Simulation summary

Compound  Symmetry  System  Theory  Remark  Result  measured
(001) monoclinic InCl3 surface  C2/m, monoclinic  -  r2SCAN+rVV10  -  VBM depth below vacuum 8.4 eV  -
(100) monoclinic BaAcPd2P2 surface  P21, monoclinic  -  DFT-r2SCAN  -  work function Φ 2.4 eV  -
monoclinic Lu2ThZrSb2  C2/m, monoclinic  -  r2SCAN+rVV10  -  cell volume per atom 26 Å³/atom  -
monoclinic KCu3S2  C2/m, monoclinic  -  DFT-r2SCAN  -  volumetric mass density 4.31 g/cm3; formation energy with respect to competing phases 46 meV atom⁻¹; E_coh per atom 3.62 eV/atom  KCu3S2 (CsAg3S2 type, C2/m): density 4.46 g/cm³ (X-ray density, X-ray diffraction)
rhombohedral BaPbHf2O6  R3, rhombohedral  -  DFT-HSE06  -  theoretical E_g^dir 5.16 eV  -
Ca5Sb3  P63/mcm  (0001) surface  DFT-PBE  -  work function Φ 2.5 eV  -
(11-1) triclinic NaHoCl4 surface  P-1, triclinic  -  r2SCAN+rVV10  -  adsorption energy of CO calculated with this run's functional -0.52 eV  -
MgZn3Se3Te on −0.3%-strained In2PAs (cation first, with As–Zn pairs)  -  -  DFT-PBEsol  -  unsigned barrier strain 2.46 %  -
rhombohedral TlBi2CuSe4  R3m, rhombohedral  element: Cu, temperature: 600, vacancies: 0  PET-MAD, by classical dynamics  -  universal-potential MD activation energy Q for copper diffusion in the ideal crystal 0.28 eV  -
monoclinic Cs2PaF7  C2/c, monoclinic  -  DFT-r2SCAN  -  volumetric mass density 5.67 g/cm3; formation energy with respect to competing phases -39 meV atom⁻¹; E_coh per atom 5.16 eV/atom  -
monoclinic Cu2ZrCl6  C2, monoclinic  -  DFT-HSE06  -  theoretical E_g^dir 3.11 eV  -
La2Ag  I4/mmm  -  DFT-PBE  -  total magnetic moment per atom 0.0 μB/atom  -
rhombohedral KLiBi2O6  R3, rhombohedral  -  HSE06+D3  -  E_f -1.2 eV/atom  -
orthorhombic Co2Ni3RuP3  Amm2, orthorhombic  -  DFT-r2SCAN  -  cell volume per atom 11 Å³/atom  -
(110) tetragonal ZrTiAs surface  P4/nmm, tetragonal  -  DFT-PBE  -  specific surface energy 1.7 J/m^2  -
AlGaAs2 on +1%-strained Ga3InAs4 (cation first, with Te–Zn pairs)  -  -  Ours   (PBE)  positive if it keeps its carrier in the second material  valence band edge offset -0.386 eV; conduction-band discontinuity ΔE_C 1.14 eV  -